DFT results

BaSb2 (I4/mmm) was studied in r2SCAN, where its density equals 5.54 g/cm³, its energy above competing phases equals 136 meV/atom, its cohesive energy equals 3.13 eV/atom and its states at Fermi level equals 0.28 per eV per atom.
AgGeNaS3 (Cc) was studied in r2SCAN, where its density equals 3.48 g/cm³, its energy above competing phases equals 28 meV/atom and its cohesive energy equals 3.41 eV/atom.
Within r2SCAN, Te3Y (Cmcm) is found to have a density of 6.33 g/cm³, an energy above competing phases of 2 meV/atom, a cohesive energy of 3.79 eV/atom and a states at Fermi level of 0.20 per eV per atom.
SbSeTe (C2/m) was studied in r2SCAN+rVV10, where its density equals 5.96 g/cm³, its energy above competing phases equals 48 meV/atom, its cohesive energy equals 2.82 eV/atom and its states at Fermi level equals 0.02 per eV per atom.
As2LaRu2 (I4/mmm) was studied in r2SCAN, where its density equals 8.56 g/cm³, its energy above competing phases equals 4 meV/atom, its cohesive energy equals 5.31 eV/atom and its states at Fermi level equals 0.47 per eV per atom.
As6Cd3Si (Pnn2) was studied in r2SCAN+rVV10, where its density equals 5.24 g/cm³, its energy above competing phases equals 78 meV/atom and its cohesive energy equals 2.79 eV/atom.
Within r2SCAN, Co4In11Ti (P2/m) is found to have a density of 7.98 g/cm³, an energy above competing phases of 72 meV/atom, a cohesive energy of 3.12 eV/atom and a states at Fermi level of 0.28 per eV per atom.
Within r2SCAN+rVV10, Bi2F11NO (P1) is found to have a density of 5.29 g/cm³, an energy above competing phases of 2 meV/atom and a cohesive energy of 3.24 eV/atom.
Within r2SCAN, CuIn2PS2 (I-4m2) is found to have a density of 4.73 g/cm³, an energy above competing phases of 16 meV/atom and a cohesive energy of 3.53 eV/atom.
CdCoF2Ge8O40Si3Tb11 (P-3m1) was studied in r2SCAN, where its density equals 7.50 g/cm³ and its energy above competing phases equals 92 meV/atom.
Within r2SCAN, LiO6SbW (R3) is found to have a density of 6.73 g/cm³, an energy above competing phases of 53 meV/atom and a cohesive energy of 5.25 eV/atom.
AgInSeTe (I2_12_12_1) was studied in r2SCAN+rVV10, where its density equals 5.86 g/cm³, its energy above competing phases equals 11 meV/atom and its cohesive energy equals 3.16 eV/atom.
Cs2PbTe4 (Pnma) was studied in r2SCAN+rVV10, where its density equals 5.53 g/cm³, its energy above competing phases equals 49 meV/atom and its cohesive energy equals 2.85 eV/atom.
Within r2SCAN, OsRuW (Cmcm) (spin-paired calculation) is found to have a density of 18.17 g/cm³, a cohesive energy of 7.47 eV/atom and a states at Fermi level of 0.718 per eV per atom.
Within PBEsol, AsReSi2Ta4 (I4/mcm) is found to have a density of 14.10 g/cm³, an energy above competing phases of 111 meV/atom and a states at Fermi level of 0.63 per eV per atom.
HgPtTh (P-6m2) was studied in r2SCAN+rVV10, where its density equals 15.35 g/cm³, its cohesive energy equals 5.17 eV/atom and its states at Fermi level equals 0.449 per eV per atom.
Within vdW-DF-cx, Se2TeTh (P2_1/m) is found to have a density of 7.20 g/cm³ and an energy above competing phases of 76 meV/atom.
Ga12P6Rb4Sb4Zn (I-43m) was studied in r2SCAN, where its density equals 4.94 g/cm³, its energy above competing phases equals 45 meV/atom and its cohesive energy equals 2.96 eV/atom.
Within r2SCAN, AcBe2LaO5 (Cc) is found to have a density of 7.21 g/cm³, an energy above competing phases of 10 meV/atom and a cohesive energy of 6.59 eV/atom.
Within r2SCAN+rVV10, Li5Ir4F (P2/m) is found to have a density of 10.98 g/cm³, an energy above competing phases of 180 meV/atom, a cohesive energy of 4.58 eV/atom and a states at Fermi level of 0.37 per eV per atom.
HgTe9 (C2) was studied in r2SCAN+rVV10, where its density equals 6.66 g/cm³, its energy above competing phases equals 4 meV/atom and its cohesive energy equals 2.33 eV/atom.
In5S7 (C2/m) was studied in r2SCAN, where its density equals 4.83 g/cm³, its energy above competing phases equals 84 meV/atom, its cohesive energy equals 3.40 eV/atom and its states at Fermi level equals 0.09 per eV per atom.
Within r2SCAN, CaI3LaSi (P-3m1) is found to have a density of 4.43 g/cm³, an energy above competing phases of 13 meV/atom, a cohesive energy of 3.97 eV/atom and a states at Fermi level of 0.17 per eV per atom.
Within r2SCAN, BeHfLuO6Sc (P2_1) is found to have a density of 7.29 g/cm³, an energy above competing phases of 207 meV/atom and a cohesive energy of 7.03 eV/atom.